Simulation summary

crystal & case & method & density of states within about 0.4 eV of the Fermi energy [states/eV per atom] \\
\hline
L12 NbIr3 & bismuth substitutional on iridium, substitution level 1/24 & hybrid DFT (HSE06) & 0.273 \\